crystal & system & method & remark & Bader charge of the reacting S atom at the transition state [e] & Bader charge of the reacting Cl atom at the transition state [e] \\
\hline
clean W(110) surface & reaction [C4H9S]* + WCl5 → Cl* + [C4H9S]WCl4 at a full inhibitor layer of butanethiol (bound by BuSH → C4H9S* + ½ H2; 6.1 per nm²), in-plane cell area 1.48 nm² & r²SCAN+rVV10 & an inhibitor lifts off the surface, over an unknown barrier; includes a rearrangement of the surface & -0.41 & -0.66 \\